Computed values

Calculations on interstitial O near the interface of monoclinic HfO2(001) on amorphous SiO2 (0.1 Å into the monoclinic HfO2 from interface 1, bonded to 1 O at charge +2, bonded to 2 Si at charge -2) with hybrid DFT (HSE06) (remark: one site in one model; its depth differs with its charge; this method missed its lab check) yield an isotropic O-17 hyperfine coupling constant of the atom with the largest spin density, charge state -1 of -35.7 MHz.

Calculations on near-interface Ga dangling bond (N3 backbonds) + OH, SiO2 on polar GaN (0.7 Å into the GaN from interface 1, the Ga face, (0001), of GaN against SiO2) with hybrid DFT (HSE06) (remark: one site in one model; its depth differs with its charge; this method missed its lab check) yield an isotropic O-17 hyperfine coupling constant of the atom with the largest spin density, charge state +1 of -83.6 MHz.

With hybrid DFT (HSE06), we obtain for interstitial O atom in the vicinity of the a-Al2O3/a-SiO2 interface (0.1 Å into the amorphous SiO2 from interface 2, bonded to 1 Al + 1 O at charge +1, bonded to 3 Al at charge -2) (remark: one site in one model; this method missed its lab check) an isotropic O-17 hyperfine coupling constant of the atom with the largest spin density, charge state -1 of -41.2 MHz.

Calculations on interstitial O atom in the vicinity of the a-Hf0.5Zr0.5O2/a-SiO2 interface (4.0 Å into the amorphous Hf0.5Zr0.5O2 from interface 1, bonded to 3 Hf + 1 O at charge +2, bonded to 1 Hf + 1 Si at charge -2) with hybrid DFT (HSE06) (remark: one site in one model; its depth differs with its charge; this method missed its lab check) yield an isotropic O-17 hyperfine coupling constant of the atom with the largest spin density, charge state -1 of -50.9 MHz.